hexagonal AlHf4N3 [P63/mmc], compare: mixture by BEEF-vdW -> BEEF-vdW formation energy -1.320 eV atom⁻¹, BEEF-vdW ensemble standard deviation of the formation energy 0.181 eV atom⁻¹, ensemble spread of the energy of decomposition into competing phases 19 meV per atom, ensemble probability of stability against decomposition into its competing phases 26 %
Fe7Ti3O15 [P-1] by r2SCAN+U -> G 74 GPa, tensile modulus 196 GPa
tetragonal CuIn2PS2 [I-4m2], Cu vacancy by the study of a defect (r2SCAN+rVV10, against HSE06's band edges) -> mid-gap defect formation energy in the most favourable chemical-potential limit 0.89 eV
Cs3LaI6 [P42/m] by r2SCAN+U ΔSCF, scaled to measurement -> estimated position of the lowest-energy 4f–5d absorption of trivalent cerium 3.17 eV
tetragonal PaZrCo [P4/mbm] by DFT-r2SCAN -> volumetric mass density 11.16 g/cc, energy relative to competing phases 88 meV per atom, cohesive energy per atom 5.74 eV atom⁻¹, DOS at the Fermi level 1.02 per eV per atom
ErAgPb [P-62m], (10-11) surface by DFT-r2SCAN -> surface energy per unit area 1.01 J m⁻²
orthorhombic Ca3Ga2Si2 [Immm] by DFT-r2SCAN -> heat of formation -0.61 eV atom⁻¹
Hg3Sb2As4 [C2/c] by r2SCAN+rVV10 -> G 13 GPa, tensile modulus 34 GPa
tetragonal ScZnAl2 [P4/mmm], neutral Sc vacancy, Sc-rich by DFT-r2SCAN -> defect formation energy 2.83 eV
In5Bi2Te [I4/mcm], (100) surface by r2SCAN+rVV10 -> surface energy per unit area 0.45 J m⁻²
Hf5BN4 [I4/m], compare: mixture by DFT (LDA) -> volume in the local-density approximation 11.55 A^3/atom, E_form calculated within the LDA -1.856 eV atom⁻¹
orthorhombic ordered Sr0.5Ca0.5O [Pnma] by DFT-r2SCAN -> volumetric mass density 4.20 g/cc, energy relative to competing phases 115 meV per atom, cohesive energy per atom 5.37 eV atom⁻¹
N-melilite (Y2Si3O3N4) by DFT-PBEsol -> volume per atom 11.7 A^3/atom
tetragonal Rb2CaF4 [I4/mmm] by r2SCAN+rVV10 -> heat of formation -3.51 eV atom⁻¹
orthorhombic AgGaTeSe [I212121], (110) slab by DFT-r2SCAN -> surface energy per unit area 0.30 J m⁻²
tetragonal Au2RhIn [P4/mmm] by DFT-r2SCAN -> magnetization M 0.00 Bohr magnetons per atom
triclinic ScTi9N9 [P-1] by DFT-PBEsol -> magnetization M 0.00 Bohr magnetons per atom
rhombohedral Hf2Nb2C3 [R-3m] by DFT-PBEsol -> magnetization M 0.00 Bohr magnetons per atom
Eu4In2N [I41/amd], neutral N vacancy, N-rich by DFT-r2SCAN -> defect formation energy 2.57 eV
tetragonal HoAu2Zn9 [I41/amd] by DFT-r2SCAN (remark: 4f levels left out) -> calculated band-gap energy 0.00 eV
tetragonal NiRhSn4 [I422], (112) slab, NM calculation by DFT-r2SCAN -> surface energy per unit area 0.72 J m⁻²
P4O7S [P-1] by r2SCAN+rVV10 -> magnetization M 0.00 Bohr magnetons per atom
olivine-type Mg2GeS4 by DFT-r2SCAN -> volume per atom 20.6 A^3/atom
hexagonal Li3Ag3Sn [P63/m], (12-30) slab by r2SCAN+rVV10 -> vacuum work function 3.99 eV